Computed values

| Crystal | Space group | System | Method | Remark | Result |
|---|---|---|---|---|---|
| rock-salt GeTe | - | (111)-oriented surface | r²SCAN | perhaps lowered by a distortion | E_surf 0.22 J m⁻² |
| CeReCo | Imma | - | a learned potential, Reuss's bound at 300 K, on a structure that the potential relaxed and DFT didn't | - | bulk modulus in the Reuss approximation at 300 K computed with a machine-learned force field 134.6 GPa |
| CaBeF4 | I41/a | - | DD-r2SCANH | - | calculated band gap 14.17 eV |
| CuS₂ | Pnnm, No. 58 | (201)-oriented surface | r2SCAN+rVV10 | - | work function 5.34 eV |